DFT results

Cs3H2I in P-3m1 by r²SCAN+rVV10 => hole effective mass in the ab plane 1.5 m_e, hole eff. mass (c direction) 3.1 m_e
LaTmS3 in Pnma by DFT (r2SCAN) => effective hole mass parallel to a 1.1 m_e, mh* (∥ b) 1.5 m_e, hole eff. mass (c direction) 2.9 m_e
CdMn3I8 in R-3m by r²SCAN+U+rVV10 => hole effective mass in the ab plane 1.4 m_e
Cs2Pd3S4 in Fmmm by r²SCAN+rVV10 => hole eff. mass (c direction) 2.7 m_e, mh* (∥ b) 3.6 m_e, effective hole mass parallel to a 3.7 m_e
Ag4MgF6 in P4/mnc by DFT (r2SCAN) => hole effective mass in the ab plane 4.2 m_e, hole eff. mass (c direction) 12 m_e
C15H17N3O5 in P2_1 by r²SCAN+rVV10 => m*h (5° off [101]) 3.3 m_e, m*h (4° off [10−1]) 15 m_e, mh* (∥ b) 18 m_e
CsKSrI4 in I4mm by r²SCAN+rVV10 => hole effective mass in the ab plane 3.5 m_e, hole eff. mass (c direction) 2.0 m_e
C2H3O3PPb in R-3 by r²SCAN+rVV10 => hole effective mass in the ab plane 5.3 m_e, hole eff. mass (c direction) 1.9 m_e
double perovskite Ca2FeTaO6 by r²SCAN+U => hole effective mass at 3° from the normal to the ab plane 1.8 m_e, mh* (∥ b) 6.4 m_e, hole effective mass mh* at 3° from [100] 8.3 m_e
CH2N4 in P1 by r²SCAN+rVV10 => m*h (9° off [110]) 3.9 m_e, m*h (3° off [101]) 9.3 m_e, m*h (13° off [1−1−1]) 11 m_e
ordered TiBr0.5Cl1.5 in Pmn2_1 by r²SCAN+U+rVV10 => effective hole mass parallel to a 6.0 m_e, mh* (∥ b) 7.4 m_e
AgCu2NbSe4 in P-42m by r²SCAN+rVV10 => hole effective mass in the ab plane 1.1 m_e, hole eff. mass (c direction) 0.52 m_e
Pu2NI3 in C2/m by r²SCAN+rVV10 => mh* (∥ b) 24 m_e, mh at 4° to the (100) plane normal 28 m_e, hole effective mass mh* at 4° from [001] 40 m_e
Sr2(CN2)Cl2 in C2/m by DFT (r2SCAN) => effective hole mass parallel to a 1.5 m_e, mh* (∥ b) 8.3 m_e, effective mass of holes along c* 43 m_e
CaCr2F12 in P-1 by r²SCAN+U+rVV10 => mh at 20° to the (100) plane normal 13 m_e, m*h (21° off [1−1−1]) 34 m_e
NaCdSbS3 in C2/c by DFT (r2SCAN) => mh at 16° to the (100) plane normal 1.2 m_e, mh* (∥ b) 1.6 m_e, hole effective mass mh* at 16° from [001] 2.0 m_e
PbIBr2 in C2/m by r²SCAN+rVV10 => mh* (∥ b) 0.72 m_e, hole effective mass mh* at 6° from [100] 28 m_e
Ba3Sr5MnTi7O24 in Cm by r²SCAN+U => mh* (∥ b) 1.7 m_e, effective hole mass parallel to a 1.7 m_e, hole eff. mass (c direction) 3.2 m_e
BaIn2Te2S2 in Cccm by r²SCAN+rVV10 => hole eff. mass (c direction) 0.40 m_e, effective hole mass parallel to a 1.6 m_e, mh* (∥ b) 6.2 m_e
Mn2CrTaO6 in R3 by r²SCAN+U => hole effective mass in the ab plane 5.7 m_e, hole eff. mass (c direction) 50 m_e
Na3MnCr2O6 in C2/m by r²SCAN+U => hole effective mass mh* at 3° from [100] 14 m_e, mh* (∥ b) 16 m_e
TlMnSbCl6 in P312 by r²SCAN+U+rVV10 => hole effective mass in the ab plane 2.7 m_e, hole eff. mass (c direction) 2.0 m_e
MgGe(SO4)3 in R3c by DFT (r2SCAN) => hole effective mass in the ab plane 16 m_e, hole eff. mass (c direction) 5.4 m_e
Na6Ca3P4S16 in R3m by DFT (r2SCAN) => hole effective mass in the ab plane 13 m_e, hole eff. mass (c direction) 0.62 m_e